Computed values

compound  system  functional  remark  result
reaction Al(C2H5)2(Cp)* → Al(C2H5)(Cp)* + C2H5* on Al-terminated γ-TiAl(110)  -  rev-vdW-DF2  this method missed its lab check; no saddle was found on the path  peak energy of the proposed reaction pathway with respect to the adsorbed reactant 0.01 eV; peak energy of the proposed reaction pathway with respect to the gaseous reactant -1.19 eV
aqueous cleavage of the Ge-O bond of Ge(OH)2F-OSiH3 (a cluster model of SiGe's oxide) by H2O2 (keeping its O-O bond)  3 additional explicit water molecules, 1 M etchant, associative mechanism  r2SCAN-D4/SMD//B3LYP-D4  this method missed its lab check  ΔGPC relative to isolated reactants (T = 25 °C) 21.1 kJ mol⁻¹
otherwise H-passivated Si(001)-2×1 surface with rebonded SB steps  reaction Si(SiH3)4(g) → Si(SiH3)3* + SiH3* (dissociative adsorption) at two neighbouring rebonded atoms at a step's foot (bare Si and bare Si), in-plane supercell area 4.73 nm²  rev-vdW-DF2//r2SCAN+rVV10  not checked against measurements  binding energy before reaction (negative if bound) -0.74 eV; reaction energy relative to the separated reactants -2.88 eV
PF3(ads) on CoSi2(110), mixed Co–Si termination  slab cell with a surface area of 1.21 nm²  rev-vdW-DF2  not checked against measurements  E_ads per adsorbate at 5.8 nm⁻² (average, negative = bound) -1.04 eV
a 6-atom Mn cluster on monolayer h-BN  lowest flat-lying form  r2SCAN+rVV10  -  minimum Mn–Mn distance within the cluster 2.63 Å; shortest distance to a surface N atom 3.08 Å; net Bader charge of the cluster 0.19 e; total Hirshfeld spin moment of the cluster 0.0 μ_B; adhesion energy relative to the free cluster frozen in its supported geometry (positive = bound) 0.89 eV
the gas-phase dissociative ionization e⁻ + TeHF → TeF + H⁺ + 2 e⁻  -  B2GP-PLYP-D3(BJ)//ωB97X-D3(BJ)  not checked against measurements  thermochemical threshold Eth(0 K) 16.10 eV
an isolated pair of neutral Ge and Os atoms  lowest electronic state found  scalar-relativistic r2SCAN  -  gap from the lowest to the next electron configuration found with the atoms 0.35 Å apart 0.28 eV; gap from the lowest to the next electron configuration found with the atoms 0.4 Å apart 0.04 eV; gap from the lowest to the next electron configuration found with the atoms 0.45 Å apart 0.13 eV; gap from the lowest to the next electron configuration found with the atoms 0.5 Å apart 0.80 eV; gap from the lowest to the next electron configuration found with the atoms 1.2 Å apart 0.62 eV; gap from the lowest to the next electron configuration found with the atoms 1.3 Å apart 0.02 eV
Co(0001) bearing a layer of Co adatoms  slab cell with a surface area of 0.85 nm²  rev-vdW-DF2  lies above a mixture of thinner and denser layers in rev-vdW-DF2  Φ(θ = 11.8 nm⁻²) 4.65 eV; average Bader charge per adsorbate at a coverage of 11.8 nm⁻² 0.00 e; Φ(θ = 14.1 nm⁻²) 4.87 eV; average Bader charge per adsorbate at a coverage of 14.1 nm⁻² -0.01 e; Φ(θ = 16.5 nm⁻²) 5.00 eV; average Bader charge per adsorbate at a coverage of 16.5 nm⁻² -0.02 e